Computed values

[DFT (r2SCAN)] m-hafnium(IV) oxide, Au_i defect, μ_tot(q = +1) = 0 μB, μ_tot(q = 0) = 1 μB (remark: one charge is never the lowest (negative U); the host also self-traps holes; such values missed their lab check): PL band width W(0 K) for hole capture by the 0 state = 0.50 eV